Computed values

rhombohedral LaOF (R-3m), S on F's site, in the growth that favours it most by r²SCAN with HSE06 band edges (remark: further charges may be stable) → formation energy with Fermi level in mid gap 1.79 eV
Y3CuSiS7 (P63), (11-20) surface, ending in Y over YS, from the bulk band edges by hybrid DFT (HSE06) → electron affinity 2.25 eV
Cu3(AsO4)2 (P-1), (100) surface, ending in half a plane of Cu over O, O, Cu, O and As by DFT (r2SCAN) → moment within spheres of topmost atoms (Cu) 0.62 μB
Ba3Sb2O (Pbam), N on O's site by r²SCAN+rVV10 with HSE06 band edges → unpaired electrons (charge 0) 1, unpaired electrons (charge -1) 0.00
SrBON (P2_1/c, no. 14), (10-2) face, top layer O, then B by DFT (r2SCAN) → filled surface states above valence top 0.38 eV, empty surface states below conduction bottom 0.84 eV, tensile surface stress averaged over directions 0.2 N/m
BaGeSi3O9 (P-6c2, no. 188), Ge_Si defect by r²SCAN with HSE06 band edges → zero phonon line (hole capture at charge -2) 4.99 eV, relaxation energy (hole capture at charge -2) 1.78 eV, mean phonon energy (hole capture at charge -2) 55 meV, lower bound on the Huang Rhys factor (hole capture at charge -2) 32.5, classical barrier to nonradiative capture (hole capture at charge -2) 1.44 eV, emission peak if radiative (hole capture at charge -2) 3.20 eV
Be4TeO7 (F-43m, no. 216), (110) face, top layer half a layer of Be2O4, then Be2TeO3 by DFT (r2SCAN) → surface energy 1.28 J/m²
Hf2ZrPt4Sb4 (I-42m, no. 121), Ge_Sb defect, site 4e at 0 0 0.27, in the growth that favours it most by r²SCAN with HSE06 band edges → formation energy with Fermi level in mid gap 0.42 eV
CuHg2GaS4 (I-4, no. 82), N_S defect, in the growth that favours it most by r²SCAN with HSE06 band edges → formation energy with Fermi level at valence band top (charge +1) 4.06 eV, formation energy with Fermi level at valence band top (charge 0) 3.86 eV, formation energy with Fermi level at valence band top (charge -1) 3.88 eV
NaReBr6 (C2/m, no. 12) by r²SCAN+rVV10 → exfoliation energy 15.3 meV/Å², exfoliation energy 82 meV/atom, layer states at Fermi level 0.51 per eV per atom, layer work function 6.75 eV
tetragonal perovskite strontium zirconium oxide, (001) face, top layer ZrO2, then SrO and, on the other side, top layer SrO, then ZrO2 by DFT (r2SCAN) → mean surface energy 1.27 J/m², filled surface states above valence top 0.78 eV, mean tensile surface stress averaged over directions 0.7 N/m
Bi2Se (P-3m1, no. 164) by r²SCAN+rVV10 → states at Fermi level with spin-orbit coupling 0.08 per eV per atom
SrMg2Bi2 (P-3m1, no. 164), V_Mg defect, in the growth that favours it most by r²SCAN+rVV10 with HSE06 band edges → formation energy with Fermi level in mid gap 0.97 eV
Ba2CaF6 (Immm), (110) surface, ending in F over 2 F, from the bulk band edges by DFT (r2SCAN) → electron affinity 0.47 eV
ordered Cd0.25Zn0.75Te (P-43m, no. 215), (110) face, top layer CdZnTe2, then Te, from the bulk band edges by hybrid DFT (HSE06) → electron affinity 3.59 eV
ScSbTe3 (Pnma, no. 62), (102) face, top layer Te, then SbTe (out of SbTe3), Te, Sb, Te, Sc, Sc, Te, Sb, 3 Te (out of SbTe3) and Sc, from the bulk band edges by r²SCAN+rVV10 → ionization potential 4.79 eV
Pt2Bi3Te (P-3m1, no. 164) by r²SCAN+rVV10 → layer strain when freed 1.1 %, layer spacing in the crystal 5.55 Å, shortest contact between layers 3.44 Å
Ca5Ga6O14 (Cmc2_1, no. 36), Ca_Ga defect, site 8b at 0.24 0.1 0.27 by hybrid DFT (HSE06) (remark: further charges may be stable) → transition level above valence band (0/-1) 0.97 eV, transition level below conduction band (0/-1) 3.94 eV
CdBeTe2 (Pmc2_1, no. 26), (010) face, top layer Te, then Be, from the bulk band edges by r²SCAN+rVV10 → ionization potential 5.39 eV
Ti5Mn3 (P4/mmm, no. 123), (001) face, top layer Ti, then Mn by DFT (r2SCAN) → work function 3.55 eV
Sc5Bi3S (P63/mcm), (0001) surface, ending in Sc3Bi3 over Sc2S and, on the other side, ending in Sc2S over Sc3Bi3 by DFT (r2SCAN) → mean surface energy 0.89 J/m², mean tensile surface stress averaged over directions 0.7 N/m
Ca2TiO4 (Pnma, no. 62), Sm_Ca defect, site 4c at 0.22 0.25 0.49, in the growth that favours it most by r²SCAN with HSE06 band edges (remark: further charges may be stable) → formation energy with Fermi level at valence band top (charge +1) -3.88 eV, formation energy with Fermi level at valence band top (charge 0) 0.57 eV
KCu3Te2 (C2/m, no. 12), Zn_Cu defect, site 4i at 0.09 0 0.41 by r²SCAN with HSE06 band edges → transition level above valence band (+1/0) 0.73 eV, transition level below conduction band (+1/0) 0.63 eV, transition level above valence band (0/-1) 0.84 eV, transition level below conduction band (0/-1) 0.52 eV
ordered Hf0.875Zr0.125O2 (P-1, no. 2), Zr_i defect, in the growth that favours it most by r²SCAN with HSE06 band edges (remark: further charges may be stable) → formation energy with Fermi level in mid gap 1.32 eV
C40 tantalum digermanide (P6_422, no. 181), (0001) face, top layer TaGe2, then TaGe2 by DFT (r2SCAN) → outer atoms move out from slab middle (Ta) -0.13 Å, outer atoms move out from slab middle (Ge) 0.23 Å
Cu2CdGeSeS3 (Cm), S on Se's site, in the growth that favours it most by r²SCAN with HSE06 band edges → formation energy with Fermi level in mid gap -0.08 eV
Sr2GaAlSe5 (Cmc2_1, no. 36), Si_Al defect, in the growth that favours it most by r²SCAN+rVV10 with HSE06 band edges → formation energy with Fermi level in mid gap 0.82 eV
Hf0.625Cr0.375O2 (P21/c), random alloy by DFT (r2SCAN) → volume 10.6 Å³ per atom
Sr2CaMoO6 (P2_1/c, no. 14), Li_Sr defect by r²SCAN with HSE06 band edges → transition level above valence band (0/-1) 1.29 eV, transition level below conduction band (0/-1) 2.49 eV
tetragonal barium titanium oxide (P4mm, no. 99), neutral V_Ba defect, Ba-rich by DFT (r2SCAN) → unrelaxed formation energy 10.22 eV
wolframite-type indium orthovanadate (P2/c, no. 13), (010) face, top layer 2 O, then V, from the bulk band edges by hybrid DFT (HSE06) → electron affinity 5.13 eV
MgB2C2 (Cmce, no. 64), Be_B defect, site 8f at 0 0.09 0.22 by r²SCAN with HSE06 band edges (remark: further charges may be stable) → transition level above valence band (0/-1) 0.34 eV, transition level below conduction band (0/-1) 1.55 eV